{"compound": "a-Si₃N₄ surface bearing 4.3 NH₂ groups and 4.3 NH groups per nm²", "system": "(cyclopentadienyl)tris(dimethylamido)hafnium adsorbed on a full inhibitor layer of butylamine (bound by BuNH2 → C4H11N*; 1.7 per nm²), less one molecule per cell,, in-plane cell area 1.16 nm²", "method": "transition-state theory on optB88-vdW//r2SCAN+rVV10", "remark": "not checked against measurements; one patch of a glass that a learned potential made; the slab has a lower form; with estimated vibrations", "Arrhenius activation energy of molecular desorption at 250 °C [eV]": 1.34, "decadic logarithm of the molecular desorption rate constant in s⁻¹ at 150 °C": 3.1, "decadic logarithm of the molecular desorption rate constant in s⁻¹ at 250 °C": 6.2, "decadic logarithm of the molecular desorption rate constant in s⁻¹ at 350 °C": 8.2}
{"compound": "the gas-phase reaction BHF2 → BF2 + H", "method": "ωB97M(2)//PBE0-D3(BJ)", "remark": "not checked against measurements", "BDE_298 [kJ/mol]": 454.3}